Calculated properties

When CaPdBi2 (P4/nmm) is calculated with r2SCAN+rVV10, the Drude plasma frequency is 4.84 eV, the r.m.s. Fermi speed is 7.14 ×10⁵ m/s, the ρ_0λ product is 17.5 ×10⁻¹⁶ Ω m², the lowest Drude plasma frequency is 2.22 eV, the largest intraband plasma frequency is 5.71 eV and the product of resistivity and electron mean free path along the most favourable axis is 13.0 ×10⁻¹⁶ Ω m². We ran r²SCAN on hexagonal Zr4GaPN2 (P-6m2) and found that its Drude plasma frequency is 2.97 eV, its r.m.s. Fermi speed is 4.14 ×10⁵ m/s, its ρ_0λ product is 24.8 ×10⁻¹⁶ Ω m², its lowest Drude plasma frequency is 2.45 eV, its largest intraband plasma frequency is 3.20 eV and its product of resistivity and electron mean free path along the most favourable axis is 21.9 ×10⁻¹⁶ Ω m². When monoclinic CaPt3In6 (P2_1/m) is calculated with r²SCAN, the Drude plasma frequency is 4.03 eV, the r.m.s. Fermi speed is 5.99 ×10⁵ m/s, the ρ_0λ product is 19.4 ×10⁻¹⁶ Ω m², the lowest Drude plasma frequency is 3.30 eV, the largest intraband plasma frequency is 5.05 eV and the product of resistivity and electron mean free path along the most favourable axis is 13.1 ×10⁻¹⁶ Ω m². We ran r²SCAN on CrCo3 (Pmmn) and found that its Drude plasma frequency is 4.14 eV, its r.m.s. Fermi speed is 3.18 ×10⁵ m/s, its ρ_0λ product is 10.3 ×10⁻¹⁶ Ω m², its lowest Drude plasma frequency is 3.60 eV, its largest intraband plasma frequency is 4.60 eV and its product of resistivity and electron mean free path along the most favourable axis is 8.94 ×10⁻¹⁶ Ω m². When antiperovskite Co3AlC is calculated with r²SCAN, the Drude plasma frequency is 3.84 eV, the r.m.s. Fermi speed is 4.08 ×10⁵ m/s, the ρ_0λ product is 14.2 ×10⁻¹⁶ Ω m² and the degree of spin polarization of the current is 30 %. We ran r²SCAN on Ag6InGa (R-3) and found that its Drude plasma frequency is 6.09 eV, its r.m.s. Fermi speed is 10.2 ×10⁵ m/s, its ρ_0λ product is 14.3 ×10⁻¹⁶ Ω m², its lowest Drude plasma frequency is 5.92 eV, its largest intraband plasma frequency is 6.17 eV and its product of resistivity and electron mean free path along the most favourable axis is 14.0 ×10⁻¹⁶ Ω m². We ran r2SCAN+rVV10 on monoclinic Ba2Bi3Sb2 (C2/m) and found that its Drude plasma frequency is 3.75 eV, its r.m.s. Fermi speed is 6.95 ×10⁵ m/s, its ρ_0λ product is 25.8 ×10⁻¹⁶ Ω m², its lowest Drude plasma frequency is 2.17 eV, its largest intraband plasma frequency is 4.46 eV and its product of resistivity and electron mean free path along the most favourable axis is 19.4 ×10⁻¹⁶ Ω m². When tetragonal CaLa3 (P4/mmm) is calculated with r²SCAN, the Drude plasma frequency is 2.60 eV, the r.m.s. Fermi speed is 2.97 ×10⁵ m/s, the ρ_0λ product is 23.6 ×10⁻¹⁶ Ω m², the lowest Drude plasma frequency is 2.18 eV, the largest intraband plasma frequency is 2.79 eV and the product of resistivity and electron mean free path along the most favourable axis is 20.7 ×10⁻¹⁶ Ω m². When tetragonal CaYMgZn (P4mm) is calculated with r²SCAN, the Drude plasma frequency is 3.94 eV, the r.m.s. Fermi speed is 4.86 ×10⁵ m/s, the ρ_0λ product is 16.6 ×10⁻¹⁶ Ω m², the lowest Drude plasma frequency is 3.86 eV, the largest intraband plasma frequency is 3.97 eV and the product of resistivity and electron mean free path along the most favourable axis is 16.0 ×10⁻¹⁶ Ω m². When tetragonal Ho2SbO2 (I4/mmm) is calculated with r²SCAN, the Drude plasma frequency is 4.86 eV, the r.m.s. Fermi speed is 11.9 ×10⁵ m/s, the ρ_0λ product is 24.7 ×10⁻¹⁶ Ω m², the lowest Drude plasma frequency is 0.33 eV, the largest intraband plasma frequency is 5.94 eV and the product of resistivity and electron mean free path along the most favourable axis is 16.5 ×10⁻¹⁶ Ω m². When monoclinic iodine pentachloride (ICl5) (Pm) is calculated with r2SCAN+rVV10, the Drude plasma frequency is 2.05 eV, the r.m.s. Fermi speed is 4.23 ×10⁵ m/s, the ρ_0λ product is 63.5 ×10⁻¹⁶ Ω m², the lowest Drude plasma frequency is 0.12 eV, the largest intraband plasma frequency is 3.32 eV and the product of resistivity and electron mean free path along the most favourable axis is 30.0 ×10⁻¹⁶ Ω m². We ran r²SCAN on tetragonal Sr2MnPd3As4 (P-4m2) and found that its Drude plasma frequency is 2.95 eV, its r.m.s. Fermi speed is 4.70 ×10⁵ m/s, its ρ_0λ product is 29.3 ×10⁻¹⁶ Ω m², its lowest Drude plasma frequency is 1.00 eV, its largest intraband plasma frequency is 3.54 eV and its product of resistivity and electron mean free path along the most favourable axis is 20.8 ×10⁻¹⁶ Ω m². When Ni3Rh2Ga8 (Cmmm) is calculated with r²SCAN, the Drude plasma frequency is 4.70 eV, the r.m.s. Fermi speed is 5.23 ×10⁵ m/s, the ρ_0λ product is 13.2 ×10⁻¹⁶ Ω m², the lowest Drude plasma frequency is 4.07 eV, the largest intraband plasma frequency is 5.57 eV and the product of resistivity and electron mean free path along the most favourable axis is 9.56 ×10⁻¹⁶ Ω m². We ran r²SCAN on rhombohedral ScHfAs2 (R-3m) and found that its Drude plasma frequency is 5.07 eV, its r.m.s. Fermi speed is 7.06 ×10⁵ m/s, its ρ_0λ product is 14.2 ×10⁻¹⁶ Ω m², its lowest Drude plasma frequency is 4.87 eV, its largest intraband plasma frequency is 5.17 eV and its product of resistivity and electron mean free path along the most favourable axis is 13.8 ×10⁻¹⁶ Ω m². When monoclinic Sc8RuZn2 (C2/m) is calculated with r²SCAN, the Drude plasma frequency is 1.82 eV, the r.m.s. Fermi speed is 2.22 ×10⁵ m/s, the ρ_0λ product is 35.2 ×10⁻¹⁶ Ω m², the lowest Drude plasma frequency is 1.59 eV, the largest intraband plasma frequency is 1.94 eV and the product of resistivity and electron mean free path along the most favourable axis is 30.3 ×10⁻¹⁶ Ω m². When tetragonal Sr2Ag3Zn4Sn (P-4m2) is calculated with r²SCAN, the Drude plasma frequency is 4.38 eV, the r.m.s. Fermi speed is 5.79 ×10⁵ m/s, the ρ_0λ product is 16.6 ×10⁻¹⁶ Ω m², the lowest Drude plasma frequency is 2.34 eV, the largest intraband plasma frequency is 5.10 eV and the product of resistivity and electron mean free path along the most favourable axis is 12.5 ×10⁻¹⁶ Ω m².